DFT results

PCl3 adsorbed on fluorinated monoclinic HfO2(-111), with 18.3 F per nm², coverage 0.76 per nm², intact | r2SCAN+rVV10 (remark: the surface is metastable, as it has a lower form) | deformation energy of the substrate 0.13 eV | energy cost of distorting the adsorbate from its free geometry to its adsorbed geometry 0.03 eV | adsorbate-slab interaction energy, excluding deformation energies -0.72 eV | ΔE<sub>c</sub>,nl on adsorption (nonlocal dispersion term) -0.39 eV | ΔZPVE upon adsorption 0.03 eV | largest harmonic wavenumber of the adsorbed species 522 1/cm
atomic F adsorbed on Si0.5Ge0.5(100), with OH on each dimer's Si and H on its Ge, on alternate sides of the row, 0.82/nm² coverage | r2SCAN+rVV10 (remark: one random arrangement of the alloy; a bond of the surface opens) | deformation energy of the substrate 2.68 eV | adsorbate-slab interaction energy, excluding deformation energies -6.96 eV | ΔE<sub>c</sub>,nl on adsorption (nonlocal dispersion term) -0.08 eV | ΔZPVE upon adsorption 0.06 eV | largest harmonic wavenumber of the adsorbed species 836 1/cm
C2H6 adsorbed on amorphous Si3N4 with 4.3 NH2 and 4.3 NH per nm², coverage 0.86 per nm², intact | r2SCAN+rVV10 (remark: one small patch, and a learned potential made the glass; the surface is metastable, as it has a lower form) | deformation energy of the substrate 0.01 eV | energy cost of distorting the adsorbate from its free geometry to its adsorbed geometry 0.01 eV | adsorbate-slab interaction energy, excluding deformation energies -0.33 eV | ΔE<sub>c</sub>,nl on adsorption (nonlocal dispersion term) -0.21 eV
AlMe2Cl adsorbed on α-cristobalite SiO2(101) with 2.4 OSiMe3 and 2.4 OH per nm², coverage 0.61 × 10¹⁴ cm⁻², molecular state | r2SCAN+rVV10 (remark: distant slab atoms move, so it may depend on the cell's size; one of several forms of this termination) | deformation energy of the substrate 0.44 eV | energy cost of distorting the adsorbate from its free geometry to its adsorbed geometry 0.31 eV | adsorbate-slab interaction energy, excluding deformation energies -1.97 eV | ΔE<sub>c</sub>,nl on adsorption (nonlocal dispersion term) -0.53 eV
pyridine adsorbed on TiN(111), with a full layer of O in the places of the next N, and H on one O in three, coverage 1.08 × 10¹⁴ cm⁻², molecular state | r2SCAN+rVV10 (remark: an idealized termination) | deformation energy of the substrate 0.12 eV | energy cost of distorting the adsorbate from its free geometry to its adsorbed geometry 0.01 eV | adsorbate-slab interaction energy, excluding deformation energies -0.95 eV | ΔE<sub>c</sub>,nl on adsorption (nonlocal dispersion term) -0.34 eV
SOCl2 adsorbed on Si(100)-(2×1), with one H on each dimer atom, coverage 0.85 per nm², intact | r2SCAN+rVV10 (remark: at best metastable, as a reacted form is lower in r2SCAN+rVV10) | deformation energy of the substrate 0.01 eV | energy cost of distorting the adsorbate from its free geometry to its adsorbed geometry 0.00 eV | adsorbate-slab interaction energy, excluding deformation energies -0.35 eV | ΔE<sub>c</sub>,nl on adsorption (nonlocal dispersion term) -0.23 eV | ΔZPVE upon adsorption 0.01 eV | largest harmonic wavenumber of the adsorbed species 1242 1/cm
TiF<sub>4</sub> on an a-Al<sub>2</sub>O<sub>3</sub> surface with an OH density of 7.2 nm⁻², coverage 0.90 × 10¹⁴ cm⁻², molecular state | r2SCAN+rVV10 (remark: partly dissociated, with a bond stretched by over 18%; one small patch, and a learned potential made the glass; the surface is metastable, as it has a lower form; a bond of the surface opens) | deformation energy of the substrate 1.24 eV | energy cost of distorting the adsorbate from its free geometry to its adsorbed geometry 2.63 eV | adsorbate-slab interaction energy, excluding deformation energies -5.74 eV | ΔE<sub>c</sub>,nl on adsorption (nonlocal dispersion term) -0.33 eV | ΔZPVE upon adsorption 0.05 eV | largest harmonic wavenumber of the adsorbed species 707 1/cm
N,N'-diisopropylacetamidine adsorbed on bare Cu(111), coverage 0.67 × 10¹⁴ cm⁻², molecular state | r2SCAN+rVV10 | deformation energy of the substrate 0.14 eV | energy cost of distorting the adsorbate from its free geometry to its adsorbed geometry 1.13 eV | adsorbate-slab interaction energy, excluding deformation energies -2.41 eV | ΔE<sub>c</sub>,nl on adsorption (nonlocal dispersion term) -0.81 eV
adsorbed H<sub>2</sub>O on rutile TiO<sub>2</sub>(110) after chlorination to 2.6 terminal plus 2.6 bridging Cl per nm², coverage 0.87 × 10¹⁴ cm⁻², molecular state | r2SCAN+rVV10 | deformation energy of the substrate 0.30 eV | energy cost of distorting the adsorbate from its free geometry to its adsorbed geometry 0.02 eV | adsorbate-slab interaction energy, excluding deformation energies -1.66 eV | ΔE<sub>c</sub>,nl on adsorption (nonlocal dispersion term) -0.18 eV | ΔZPVE upon adsorption 0.12 eV | largest harmonic wavenumber of the adsorbed species 3630 1/cm
N2H4 adsorbed on a free sheet of graphene, coverage 0.77 per nm², intact | r2SCAN+rVV10 | deformation energy of the substrate 0.00 eV | energy cost of distorting the adsorbate from its free geometry to its adsorbed geometry -0.01 eV | adsorbate-slab interaction energy, excluding deformation energies -0.22 eV | ΔE<sub>c</sub>,nl on adsorption (nonlocal dispersion term) -0.12 eV | ΔZPVE upon adsorption 0.02 eV | largest harmonic wavenumber of the adsorbed species 3547 1/cm
CH<sub>3</sub>F on clean Ge(100)-p(2×2) with buckled dimers, coverage 0.78 × 10¹⁴ cm⁻², molecular state | r2SCAN+rVV10 | deformation energy of the substrate 0.02 eV | energy cost of distorting the adsorbate from its free geometry to its adsorbed geometry 0.02 eV | adsorbate-slab interaction energy, excluding deformation energies -0.47 eV | ΔE<sub>c</sub>,nl on adsorption (nonlocal dispersion term) -0.16 eV | ΔZPVE upon adsorption 0.03 eV | largest harmonic wavenumber of the adsorbed species 3165 1/cm
ZrCl4 adsorbed on bare wurtzite ZnO(10-10), coverage 0.75 per nm², intact | r2SCAN+rVV10 | deformation energy of the substrate 2.83 eV | energy cost of distorting the adsorbate from its free geometry to its adsorbed geometry 3.82 eV | adsorbate-slab interaction energy, excluding deformation energies -10.77 eV | ΔE<sub>c</sub>,nl on adsorption (nonlocal dispersion term) -0.62 eV | ΔZPVE upon adsorption 0.04 eV | largest harmonic wavenumber of the adsorbed species 311 1/cm